- In5GaP4As2 (P3m1): HSE06 (remark: doubtful: it includes the strain energy of another functional's geometry) energy of formation -0.34 eV per atom